r²SCAN predicts that Ba7Rh13 (P-3m1) has a formation energy of -0.1 eV/atom.